Simulation summary

We ran HSE06 fit to orders, Monte Carlo on Fe2O(O2)2 (space group Imm2) (transition: Néel) and found that its Néel temperature TN from a fit to HSE06 energies of magnetic orderings is 248 K.
We ran HSE06 fit to orders, Monte Carlo on Sr2Fe3PoO6 (space group I-42m) (transition: Néel) and found that its Néel temperature TN from a fit to HSE06 energies of magnetic orderings is 777 K.